Simulation summary

Q: What does r2SCAN give for a neutral Sn vacancy in a sheet of SnTiO3 (30-atom cell) (remark: doubtful)?
A: The ionization potential (IP) is 6.10 eV.

Task: estimate the HSEsol result for a neutral aluminum vacancy (site 2 of 2) in TiAl2 (P63/mmc) (36-atom cell).
Answer: density of states within about 0.4 eV of the Fermi energy 0.448 states/eV per atom

Task: estimate the PBEsol result for a (100)-oriented Sr2In2O5 surface (C2/m) (4.8 Å film).
Answer: calculated E_g 1.17 eV

Q: What does LDA give for a (11-20)-oriented AlBNP surface (P3m1) (4.7 Å film)?
A: The E_vac − E_CBM is 4.17 eV.